crystal & symmetry & system & method & remark & electron affinity [eV] \\
\hline
RbCl2F & P4/mmm & (110) surface, 11.2 Å film & r2SCAN+rVV10 & - & 3.61 \\
(110) ordered Cs$_{0.2}$Rb$_{0.8}$Br surface & I4/mmm, #139 & 6.9 Å film & DFT-PBEsol & - & 1.47 \\
FGeSr & - & (11-20) film, about 8 Å thick (on the ordered crystal's own axes), with Pb for the outermost Ge & DFT-HSE06 & doubtful & 2.99 \\
(010) O$_3$SnTi surface & P2$_1$/m, #11 & 3.7 Å film & r2SCAN+rVV10 & - & 3.21 \\
NiV2F12 & P-1 & sheet, 2 layers & DFT-HSE06 & - & 6.68 \\
Mg2ZnO3 & Ama2 & (010) surface, 4.0 Å film & DFT-PBEsol & - & 3.38 \\
ordered Hf$_{0.5}$Zr$_{0.5}$Se$_{1.5}$Te$_{0.5}$ & C2/m, #12 & sheet, 3 layers & HISS & - & 5.11 \\
(10$\bar{1}$0) NO$_2$Tl surface & P3$_1$21, #152 & 6.4 Å film & HSE12s & - & 2.67 \\
(010) Ba$_2$FN$_2$ surface & C2/c, #15 & 8.2 Å film & DFT-HSE06 & doubtful: this k-mesh is coarse for a metal & 1.01 \\
KAuCl2 & C2/m & (100) surface, 12.2 Å film & HISS+SOC & - & 2.02 \\
Re2SSeTe2 & - & Po substituting for S in a sheet, 1 in 6 & DFT-PBEsol & doubtful: the cell isn't fully relaxed & 3.96 \\
BrHHfSe & - & neutral V$_{Se}$ in a sheet, 36-atom cell & DFT-PBEsol & doubtful & 4.16 \\